DFT results

P-6m2 ZrTe(10-10) on Pbam PbZrO3(001) / r2SCAN+rVV10 / shortest distance across the interface: 3.13 Å / interface dipole potential step ΔV: -0.03 eV
Mo$_3$Ge/3C-SiC (001) metal-semiconductor junction / r2SCAN with HSE06 band edges (remark: this method failed its lab check) / electron barrier height: 0.42 eV / hole barrier height: 1.80 eV